DFT results

[DFT (r2SCAN)] LaSnSbO6 (P312), (11-20) surface, 10.7 Å film: surface energy = 1.40 J m⁻²
[WC] trigonal SrSn2Se3(10-10) surface (P-3m1, trigonal), 11.1 Å film: CBM depth below vacuum = 4.29 eV
[hybrid DFT (HSE06)] Ta3NbV (C2/m), (010) surface, 4.5 Å film: work function Φ = 4.55 eV
[DFT (LDA)] tetragonal TaCu3Zn2 (P4/mmm, tetragonal): N(E) within ~0.4 eV of E_F = 0.418 states/eV per atom